Computed values

compound; symmetry; theory; remark; result
titanium monosilicide; Pnma; r2SCAN + defect scattering theory; "not checked against measurements; this defect holds the excess only below a site fraction of about 2e-07 at 400 °C; only the initial slope, as a whole at.% may add far less"; dilute-limit residual resistivity increase per at.% of excess Si, off-stoichiometry accommodated by vacancies on the Ti sublattice 230 uOhm cm
pentamolybdenum trisilicide; I4/mcm; RPBE + defect scattering theory; "not checked against measurements; this defect holds the excess only above a site fraction of about 6e-06 at 400 °C"; dilute-limit defect resistivity per at.% of excess Si, compensated by Si antisites on the Mo 4b sublattice 25.5 uOhm cm
MoSi2; I4/mmm; RPBE + defect scattering theory; "not checked against measurements; only the initial slope, as a whole at.% may add far less"; dilute-limit residual resistivity increase per at.% of excess Si, off-stoichiometry accommodated by vacancies on the Mo sublattice 130 uOhm cm
diplatinum silicide; I4/mmm; r2SCAN + defect scattering theory; "not checked against measurements; this defect holds the excess only below a site fraction of about 1e-02 at 400 °C; spin-orbit coupling would change it"; dilute-limit residual resistivity increase per at.% of excess Si, off-stoichiometry accommodated by vacancies on the Pt sublattice 20.3 uOhm cm